Computed values

an adlayer of dmap on Ni/Si-terminated NiSi(111), 1.54 nm² cell, dmap: 1-dimethylamino-2-propoxide | optB88-vdW//rev-vdW-DF2 (remark: not checked against measurements) | mean formation energy per adsorbate at 0.6 per nm², referenced to CH4(g), H2O(g), NH3(g) and H2(g): 2.28 eV | mean formation energy per adsorbate at 1.3 per nm², referenced to CH4(g), H2O(g), NH3(g) and H2(g): 2.36 eV | mean formation energy per adsorbate at 1.9 per nm², referenced to CH4(g), H2O(g), NH3(g) and H2(g): 2.44 eV | mean formation energy per adsorbate at 2.6 per nm², referenced to CH4(g), H2O(g), NH3(g) and H2(g): 2.37 eV | mean formation energy per adsorbate at 3.9 per nm², referenced to CH4(g), H2O(g), NH3(g) and H2(g): 2.90 eV
bare Mo(110), ordered monolayer of the thiol C2H6S (R-SH → RS* + ½ H2, R = ethyl), 3.58 molecules per nm², 1 per cell | optB88-vdW on rev-vdW-DF2 geometries (remark: not checked against measurements) | ΔE_rxn per molecule (vs uncoated surface + gas, negative if favourable): -2.62 eV
amorphous indium-zinc oxide (5:1 In:Zn), O atom (neighbours In at 2.06 Å (which has 6 O), In at 2.09 Å (5 O), In at 2.11 Å (6 O); 2.67 Å from the defect) at an O vacancy holding one H (charge -1; as H on metal; the missing O was bonded to 3 In; nearest metals In at 1.9 Å, In at 2.0 Å, In at 2.4 Å, In at 2.7 Å and Zn at 4.0 Å) | DFT-r2SCAN (remark: such values missed their lab check; a learned potential made the glass; the structure isn't a minimum in HSE06; it may ionize in a larger cell; metals trap two of the electrons, and in HSE06 such forms are almost never as stable as charge +1) | ¹⁷O quadrupolar coupling constant C_Q: 3.82 MHz | EFG asymmetry parameter η: 0.59
the reaction SiCl2I* → SiClI* + Cl* on Si-terminated C49-TiSi2(021) (axes a < c < b) | harmonic transition-state theory on optB88-vdW//rev-vdW-DF2 (remark: the same calculation in rev-vdW-DF2 missed its lab check on barriers; the surface itself rearranges; a bond is so stretched that an adsorbate may be little more than its pieces; the barrier may be far too high, as the path may not begin at the reactant's lowest pose) | log10 of the forward rate constant in s⁻¹ at 200 °C: 6.9 | log10 of the forward rate constant in s⁻¹ at 300 °C: 7.9 | log10 of the forward rate constant in s⁻¹ at 400 °C: 8.7
the reaction Rh(CH2CHCH2)(CO)2(g) + 2 H2O(g) → Rh(s) + 2 CO2(g) + 3/2 C2H2(g) + 3 H2(g) | r2SCAN+rVV10//rev-vdW-DF2 (remark: this method missed its lab check, putting depositions too far uphill) | ΔEel for the reaction: 3.40 eV | reaction free energy at 200 °C with each gas at 1 bar: 0.85 eV | reaction free energy at 300 °C with each gas at 1 bar: 0.45 eV | reaction free energy at 400 °C with each gas at 1 bar: 0.04 eV
monoclinic ZrO2 [P21/c], vacancy on the Zr sublattice, charge -4, no free-carrier scattering, averaged over directions | r2SCAN + T-matrix and Boltzmann transport (remark: this method missed its lab check on dopants that give free carriers; the defect's scattering is probably a little low; the change in the bonds probably reaches beyond the atoms calculated; the host's anharmonic force constants fit less well than usual; a lower structure may have been missed; this charge state may not be the stable one) | n_defect for a 10% reduction in κL at room temperature: 1.7e+19 cm^-3 | n_defect for a 50% reduction in κL at room temperature: 2.5e+20 cm^-3
polar dissociation of an isolated SbO(OH)2 molecule to SbO(OH)⁺ and OH⁻ by electron impact | CCSD(T)//ωB97X-D3(BJ) (remark: not checked against measurements) | thermochemical onset at 0 K: 9.89 eV
bare amorphous InGaZnO4, C atom (bonded to 3 H and N; one of 8 alike) of intact adsorbed Ti(NMe2)4, coverage 0.86 per nm² | HSE06 ΔSCF on r2SCAN+rVV10 geometries (remark: its lab check passed, but had no case like this; one small patch, and a learned potential made the glass; at best metastable, as a reacted form is lower) | C 1s binding energy (referenced to the vacuum level of the adsorbate-free surface, calibrated to one measured line): 291.24 eV